compound & system & theory & remark & result \\
\hline
SiO$_{2}$(101) (α-cristobalite, 4.9 single silanols/nm²) & band of the O-H stretch of weakly hydrogen-bonded OH bonded to Si (the higher in wavenumber of 2 such; 2 modes per cell) at the reacting site before the step O-H* + Si(nPr)Cl3 → O-SiCl3* + C3H8, 1.6 nm² cell & PBEsol & not checked against measurements; rough, from few k-points & infrared intensity (per cell, summed over both in-plane directions) 790 km/mol \\
a-HfO$_{2}$ (6.7 OH/nm²) & band of the O-H stretch of OH bonded to two Hf (one mode per cell) at the reacting site before the step O-H* + HfCl4 → O-HfCl3* + HCl, 1.2 nm² cell & PBEsol & not checked against measurements; one small patch, and a learned potential made the glass & infrared intensity (per cell, field normal to the surface) 46 km/mol \\